First-principles data

Ba3Sc2O5I2 in I4/mmm; r2SCAN shifted to the HSE06 gap + SOC; RI (long-wavelength limit): 2.02; optical permittivity ε_opt: 4.09; refractive index at 589 nm: 2.07; optical birefringence (λ → ∞): 0.017; birefringence Δn at 589 nm: 0.021; constringence: 31
K(HF)₂(AsF₆) in No. 12; r2SCAN shifted to the HSE06 gap; RI (long-wavelength limit): 1.35; optical permittivity ε_opt: 1.82; refractive index at 589 nm: 1.35; optical birefringence (λ → ∞): 0.034; birefringence Δn at 589 nm: 0.035; constringence: 110
Li₄NiTaO₆ in No. 5; r2SCAN+U shifted to the HSE06 gap; RI (long-wavelength limit): 2.10; optical permittivity ε_opt: 4.41; refractive index at 589 nm: 2.23; optical birefringence (λ → ∞): 0.241; birefringence Δn at 589 nm: 0.294; threshold energy for direct absorption of 1 per micrometer: 2.44 eV
LaTaON2 in Fmmm; r2SCAN shifted to the HSE06 gap; RI (long-wavelength limit): 2.98; optical permittivity ε_opt: 8.91; refractive index at 589 nm: 3.42; optical birefringence (λ → ∞): 0.539; birefringence Δn at 589 nm: 1.104; threshold energy for direct absorption of 1 per micrometer: 1.67 eV
BiMnCrO6 in P42nm; r2SCAN+U shifted to the HSE06 gap; RI (long-wavelength limit): 2.54; optical permittivity ε_opt: 6.44; refractive index at 589 nm: 2.86; optical birefringence (λ → ∞): 0.194; birefringence Δn at 589 nm: 0.111; threshold energy for direct absorption of 1 per micrometer: 2.02 eV
Sr₈RhSi₂O₁₄ in No. 5; r2SCAN shifted to the HSE06 gap; RI (long-wavelength limit): 1.87; optical permittivity ε_opt: 3.49; refractive index at 589 nm: 1.93; optical birefringence (λ → ∞): 0.056; birefringence Δn at 589 nm: 0.135; threshold energy for direct absorption of 1 per micrometer: 2.65 eV
CsLi2Ca2Br7 in I4/mmm; r2SCAN+rVV10 shifted to the HSE06 gap; RI (long-wavelength limit): 1.77; optical permittivity ε_opt: 3.15; refractive index at 589 nm: 1.81; optical birefringence (λ → ∞): 0.001; birefringence Δn at 589 nm: 0.000; constringence: 35
Cs₂PbF₄ in No. 139; r2SCAN shifted to the HSE06 gap + SOC; RI (long-wavelength limit): 1.64; optical permittivity ε_opt: 2.68; refractive index at 589 nm: 1.67; optical birefringence (λ → ∞): 0.012; birefringence Δn at 589 nm: 0.021; constringence: 25
NaBiWMoO₈ in No. 82; r2SCAN shifted to the HSE06 gap; RI (long-wavelength limit): 2.20; optical permittivity ε_opt: 4.82; refractive index at 589 nm: 2.27; optical birefringence (λ → ∞): 0.099; birefringence Δn at 589 nm: 0.122; constringence: 21
Sr2Ag2US6 in C2/m; r2SCAN+rVV10 shifted to the HSE06 gap; RI (long-wavelength limit): 2.48; optical permittivity ε_opt: 6.17; refractive index at 589 nm: 3.11; optical birefringence (λ → ∞): 0.256; birefringence Δn at 589 nm: 0.772; threshold energy for direct absorption of 1 per micrometer: 1.74 eV
Mn2Si4O11 in P-1; r2SCAN+U shifted to the HSE06 gap; RI (long-wavelength limit): 1.75; optical permittivity ε_opt: 3.05; refractive index at 589 nm: 1.78; optical birefringence (λ → ∞): 0.196; birefringence Δn at 589 nm: 0.224; constringence: 30
LaMoO₄Cl (lanthanum chloromolybdate) in No. 12; r2SCAN shifted to the HSE06 gap; RI (long-wavelength limit): 1.91; optical permittivity ε_opt: 3.64; refractive index at 589 nm: 1.95; optical birefringence (λ → ∞): 0.114; birefringence Δn at 589 nm: 0.125; constringence: 29
Ta₂O₂(SO₄)₃ in No. 33; r2SCAN shifted to the HSE06 gap; RI (long-wavelength limit): 1.73; optical permittivity ε_opt: 3.00; refractive index at 589 nm: 1.76; optical birefringence (λ → ∞): 0.109; birefringence Δn at 589 nm: 0.114; constringence: 47
Bi₂GeO₅ in No. 8; r2SCAN shifted to the HSE06 gap; RI (long-wavelength limit): 2.10; optical permittivity ε_opt: 4.41; refractive index at 589 nm: 2.17; optical birefringence (λ → ∞): 0.167; birefringence Δn at 589 nm: 0.184; constringence: 20
cubic double perovskite Cs₂KInCl₆; r2SCAN+rVV10 shifted to the HSE06 gap; RI (long-wavelength limit): 1.66; optical permittivity ε_opt: 2.76; refractive index at 589 nm: 1.68; constringence: 44; threshold energy for direct absorption of 1 per micrometer: 5.54 eV; computed energy difference ΔE (absorption onset minus band gap): 0.36 eV
Ca2H2(CN2) in P-3m1; r2SCAN shifted to the HSE06 gap; RI (long-wavelength limit): 1.83; optical permittivity ε_opt: 3.36; refractive index at 589 nm: 1.88; optical birefringence (λ → ∞): 0.356; birefringence Δn at 589 nm: 0.388; constringence: 26
C₁₁H₁₁IN₂O₂ in No. 2; r2SCAN+rVV10 shifted to the HSE06 gap; RI (long-wavelength limit): 1.94; optical permittivity ε_opt: 3.76; refractive index at 589 nm: 2.12; optical birefringence (λ → ∞): 0.744; birefringence Δn at 589 nm: 1.091; threshold energy for direct absorption of 1 per micrometer: 2.74 eV
Rb₃YAc₂O₆ in No. 12; r2SCAN shifted to the HSE06 gap; RI (long-wavelength limit): 1.84; optical permittivity ε_opt: 3.38; refractive index at 589 nm: 1.87; optical birefringence (λ → ∞): 0.062; birefringence Δn at 589 nm: 0.068; constringence: 37
Na₂HfSnS₄ in No. 10; r2SCAN shifted to the HSE06 gap; RI (long-wavelength limit): 2.81; optical permittivity ε_opt: 7.90; refractive index at 589 nm: 3.52; optical birefringence (λ → ∞): 0.729; birefringence Δn at 589 nm: 1.859; threshold energy for direct absorption of 1 per micrometer: 1.79 eV
CsRbY₂Se₄ in No. 187; r2SCAN+rVV10 shifted to the HSE06 gap; RI (long-wavelength limit): 2.25; optical permittivity ε_opt: 5.08; refractive index at 589 nm: 2.38; optical birefringence (λ → ∞): 0.071; birefringence Δn at 589 nm: 0.098; constringence: 12
Tl₂OsBr₄Cl₂ in No. 12; r2SCAN+rVV10 shifted to the HSE06 gap; RI (long-wavelength limit): 2.34; optical permittivity ε_opt: 5.49; refractive index at 589 nm: 2.54; optical birefringence (λ → ∞): 0.078; birefringence Δn at 589 nm: 0.066; threshold energy for direct absorption of 1 per micrometer: 1.41 eV
NaTlMoCl₆ in No. 163; r2SCAN+U+rVV10 shifted to the HSE06 gap; RI (long-wavelength limit): 1.94; optical permittivity ε_opt: 3.78; refractive index at 589 nm: 2.02; optical birefringence (λ → ∞): 0.002; birefringence Δn at 589 nm: 0.088; threshold energy for direct absorption of 1 per micrometer: 1.64 eV
Rb2PaNpO6 in P4/mmm; r2SCAN shifted to the HSE06 gap; RI (long-wavelength limit): 1.99; optical permittivity ε_opt: 3.95; refractive index at 589 nm: 2.03; optical birefringence (λ → ∞): 0.004; birefringence Δn at 589 nm: 0.002; constringence: 31
SrMnF₆ in No. 225; r2SCAN+U shifted to the HSE06 gap; RI (long-wavelength limit): 1.45; optical permittivity ε_opt: 2.10; refractive index at 589 nm: 1.46; constringence: 41; threshold energy for direct absorption of 1 per micrometer: 6.49 eV; computed energy difference ΔE (absorption onset minus band gap): 0.68 eV